Calculated properties

Compound; Space group; Case; Method; Remark; Magnetic moment per atom [μ_B/atom]
BaMn2Sb2; I4/mmm, #139; -; LDA; -; 0.00
SmAgGa3; I-4m2, #119; -; r2SCAN; -; 1.16
vanadium(IV) selenide; P-3m1, #164; -; LDA; "not the ground state; doubtful"; 0.00
Sb2MnFeO6; R3; +3% uniaxial strain along [0001], other dimensions held; PBEsol; -; 0.10